Q: What does r2SCAN give for CuKC2 (#131)?
A: The median energy of optical transitions is 4.262 eV.

Q: What does PBEsol give for InAlK2Sb2 (#10) (superlattice with 2/2 periodicity) (remark: doubtful: the gap is so narrow that the bands may be inverted)?
A: The electron effective mass m* is 0.16 m₀.

Q: What does r2SCAN-L give for ordered MoSi0.5Ge1.5 (#38)?
A: The E_form is -0.09 eV atom⁻¹.

Task: estimate the HISS result for SnPb3O (#221).
Answer: volume 25.3 Å^3/atom